Calculated properties

[r2SCAN meta-GGA] Sc3CS2 (Immm): DOS at EF = 0.28 per eV per atom
[r2SCAN meta-GGA] HfIr2Pt (P4/mmm, no. 123): DOS at EF = 0.40 per eV per atom